With PBEsol on HSE06 geometries, we obtain for the zinc-antimony pair ($\mathrm{Zn_{Si}}$–$\mathrm{Sb_{Si}}$) in silicon (spin-1/2 center with charge 0, near-Cs symmetry) (remark: probably depends on the cell's size) a sum of Sb atomic spin populations of 0.01 electrons, a sum of Si atomic spin populations of 0.91 electrons and a sum of Zn atomic spin populations of 0.08 electrons.